DFT results

| compound | symmetry | method | remark | result |
|---|---|---|---|---|
| AgIn5Ti6 | No. 65 | r2SCAN meta-GGA | metallic, and in good metals electrons carry most of the heat | bulk modulus divided by modulus of rigidity 1.62; compressional wave velocity 5.10 km/s; transverse speed of sound 2.97 km/s; Debye sound velocity vD 3.29 km/s; Debye temperature 368 K; minimal lattice thermal conductivity (k_min) 0.86 W m⁻¹ K⁻¹ |
| Ni7Sc3Zn2 | No. 166 | r2SCAN meta-GGA | - | zz component of the Zn electric-field-gradient tensor in its principal axis system -5.70 ×10²¹ V/m²; Zn quadrupolar asymmetry parameter ηQ 0.00; Zn NQCC (absolute value) 16.8 MHz; Zn NQR frequency ν_NQR (highest line) 5.05 MHz |